In2Al4As3P3 [P3m1]
functional: DFT (r2SCAN)
remark: doubtful: it includes the strain energy of another functional's geometry
energy of mixing from InAl2As3 and InAl2P3 in the P3m1 structure: 15.63 meV/atom